DFT results

crystal & symmetry & theory & result \\
\hline
CaCu3Se3 (calcium copper selenide) & R-3 & DFT (r2SCAN) & electronic DOS at the Fermi energy 0.58 per eV per atom \\
RbPaTiO5 (rubidium protactinium titanium oxide) & C2/c & hybrid DFT (HSE06) & calculated direct band gap 5.14 eV; calculated fundamental gap including spin–orbit effects 4.86 eV; calculated minimum direct band gap with spin-orbit coupling 4.86 eV \\
Nd3CuGeS7 & P63 & DFT (r2SCAN) & modulus of the germanium nuclear quadrupole coupling e²Qq/h 11.1 MHz; highest nuclear quadrupole resonance frequency of germanium 1.85 MHz \\
MnAlSi (manganese aluminum silicide) & I4mm & DFT (r2SCAN) & electron DOS effective mass 4.5 m_e; effective conduction band density of states (300 K) 2.4e+20 cm⁻³; energy difference between the first and second conduction bands 0.85 eV; m_h* 1.3 m_e; hole density-of-states effective mass 3.2 m_e; effective DOS N_v (T = 300 K) 1.5e+20 cm⁻³ \\
intermetallic YMg2Pd4Zn & R-3m & DFT (r2SCAN) & average Bader volume per Y atom 14.4 Å³; average Bader volume per Mg atom 5.8 Å³; average Bader volume per Pd atom 24.0 Å³; average Bader volume per Zn atom 13.1 Å³ \\
Na4Tb3YSe8 (sodium terbium yttrium selenide) & R-3m & r2SCAN+rVV10 & ab-plane hole mass 0.59 m_e; c-axis hole mass m_h,c 2.4 m_e \\
CaPd4Al3 & R-3m & DFT (r2SCAN) & CIELAB lightness L* 85; CIELAB a* (+ red, − green) -2; CIELAB b* (+ yellow, − blue) 14; C*_ab 14 \\
SiNCl & Pca21 & r2SCAN+rVV10 & main component V_zz of the EFG tensor at Cl 18.9 ×10²¹ V/m²; η of the EFG at Cl 0.09; modulus of the chlorine nuclear quadrupole coupling e²Qq/h 37.4 MHz; highest nuclear quadrupole resonance frequency of chlorine 18.7 MHz \\